Calculated properties

formula; space group; case; method; remark; result
α-Ga2O3; -; substitutional C on the O site (C_{O}), defect charge +4, off-center C resembling an interstitial next to a vacancy, scattering by free carriers excluded, 1e20 defects per cm³, mean over crystal directions; PBEsol (partly with r2SCAN force constants) + T-matrix and Boltzmann transport; "the same calculation in r2SCAN missed its lab check on dopants that give free carriers; the defect's scattering is probably a little low"; "relative reduction in κ_ph (300 K) 40 %; excess thermal resistivity at 300 K 44 m K/kW"
β-Si3N4; -; O interstitial (O_{i}), direction-averaged, at a neutral defect density of 1e20 cm^-3; HSE06 (partly with r2SCAN force constants) + T-matrix and Boltzmann transport; "the same calculation in r2SCAN missed its lab check; this method makes the pure crystal's conductivity far too high; a defect's relative effect may be much too large"; relative reduction in κ_ph (300 K) 34 %
diamond cubic Si; -; substitutional Ta dopant (Ta_{Si}), q = +1, Ta relaxed off-site, no electron–phonon scattering, defect density 1e20 cm⁻³; PBEsol (partly with r2SCAN force constants) + T-matrix and Boltzmann transport; "the same calculation in r2SCAN missed its lab check on dopants that give free carriers; from a small supercell, whose images affect the defect strongly"; "relative reduction in κ_ph (300 K) 70 %; excess thermal resistivity at 300 K 17 m K/kW"
rutile SnO2; P4_2/mnm, No. 136; substitutional P on the O site (P_{O}), defect charge +5, off-center P resembling an interstitial next to a vacancy, scattering by free carriers excluded, 1e20 defects per cm³, mean over crystal directions; r2SCAN + T-matrix and Boltzmann transport; "this method missed its lab check on dopants that give free carriers; the defect's scattering is probably a little low; its structure depends on the supercell's size"; "relative reduction in κ_ph (300 K) 61 %; excess thermal resistivity at 300 K 33 m K/kW"
zinc-blende GaSb; F-43m; C on Sb's site, charge -1, no free-carrier scattering, 1e20 defects/cm³; PBEsol (partly with r2SCAN force constants) + T-matrix and Boltzmann transport; "the same calculation in r2SCAN missed its lab check on dopants that give free carriers; the defect's scattering is probably a little low; the host's gap nearly or wholly closes in this functional"; "relative reduction in κ_ph (300 K) 39 %; excess thermal resistivity at 300 K 22 m K/kW"
alpha-Al2O3; -; substitutional C on the O site (C_{O}), q = -1, spin 1/2, defects at 1×10²⁶ m⁻³, phonon-electron scattering omitted, mean over crystal directions; PBEsol (partly with r2SCAN force constants) + T-matrix and Boltzmann transport; "the same calculation in r2SCAN missed its lab check on dopants that give free carriers; the defect's scattering is probably a little low; leaves out scattering by the defect's spin or reorientation"; "relative reduction in κ_ph (300 K) 6.8 %; excess thermal resistivity at 300 K 2.0 m K/kW"
4H-SiC; P6_3mc, No. 186; substitutional In on the C site (In_{C}), 4H structure, defect on C_h with net charge +1 and 2 unpaired electrons, carrier scattering not included, 1e20 defects per cm³, mean over crystal directions; PBEsol (partly with r2SCAN force constants) + T-matrix and Boltzmann transport; "the same calculation in r2SCAN missed its lab check on dopants that give free carriers; the defect's scattering is probably a little low; leaves out scattering by the defect's spin or reorientation; from a small supercell, whose images affect the defect strongly; sensitive to a small gap between the defect's levels"; "relative reduction in κ_ph (300 K) 73 %; excess thermal resistivity at 300 K 6.4 m K/kW"
MgO; Fm-3m; Pb on Mg's site, neutral, 1e20 defects/cm³; HSE06 (partly with r2SCAN force constants) + T-matrix and Boltzmann transport; the same calculation in r2SCAN missed its lab check; "relative reduction in κ_ph (300 K) 38 %; excess thermal resistivity at 300 K 11 m K/kW"
zinc-blende InP; -; substitutional As on the P site (As_{P}), charge state 0, 1×10²⁰ defects per cm³; PBEsol (partly with r2SCAN force constants) + T-matrix and Boltzmann transport; the same calculation in r2SCAN missed its lab check; "relative reduction in κ_ph (300 K) 33 %; excess thermal resistivity at 300 K 9.5 m K/kW"
Ge-I; -; Al interstitial (Al_{i}), [defect] = 1×10²⁰ cm⁻³, q = +1, ignoring scattering from mobile carriers; r2SCAN + T-matrix and Boltzmann transport; this method missed its lab check on dopants that give free carriers; "relative reduction in κ_ph (300 K) 34 %; excess thermal resistivity at 300 K 8.4 m K/kW"
wurtzite AlN; P63mc; Ge on Al's site, charge +1, no free-carrier scattering, 1e20 defects/cm³, averaged over directions; HSE06 (partly with r2SCAN force constants) + T-matrix and Boltzmann transport; "the same calculation in r2SCAN missed its lab check on dopants that give free carriers; the defect's scattering is probably a little low"; "relative reduction in κ_ph (300 K) 44 %; excess thermal resistivity at 300 K 2.3 m K/kW"
zinc-blende GeSi; F-43m; Nb on Si's site, ordered model, charge -1, 2 unpaired electrons, no free-carrier scattering, 1e20 defects/cm³; r2SCAN + T-matrix and Boltzmann transport; "this method missed its lab check on dopants that give free carriers; leaves out scattering by the defect's spin or reorientation; the real, disordered material conducts heat much less well"; "relative reduction in κ_ph (300 K) 67 %; excess thermal resistivity at 300 K 16 m K/kW"
cubic diamond (C); -; substitutional B dopant (B_{C}), neutral charge state, 1 unpaired electron, defect concentration 1 × 10²⁰ cm⁻³; HSE06 (partly with r2SCAN force constants) + T-matrix and Boltzmann transport; "the same calculation in r2SCAN missed its lab check; leaves out scattering by the defect's spin or reorientation; the change in the bonds probably reaches beyond the atoms calculated; rough, as its electronic state depends on the k-points; the force constants are rough"; "relative reduction in κ_ph (300 K) 46 %; excess thermal resistivity at 300 K 0.33 m K/kW"
zinc-blende AlSb; -; substitutional C on the Al site (C_{Al}), [defect] = 1×10²⁰ cm⁻³, q = +1, ignoring scattering from mobile carriers; HSE06 (partly with r2SCAN force constants) + T-matrix and Boltzmann transport; "the same calculation in r2SCAN missed its lab check on dopants that give free carriers; the defect's scattering is probably a little low"; "relative reduction in κ_ph (300 K) 53 %; excess thermal resistivity at 300 K 16 m K/kW"
zinc-blende GaAs; -; O interstitial (O_{i}), [defect] = 1×10²⁰ cm⁻³, q = -2, ignoring scattering from mobile carriers; PBEsol (partly with r2SCAN force constants) + T-matrix and Boltzmann transport; "the same calculation in r2SCAN missed its lab check on dopants that give free carriers; the defect's scattering is probably a little low"; "relative reduction in κ_ph (300 K) 44 %; excess thermal resistivity at 300 K 21 m K/kW"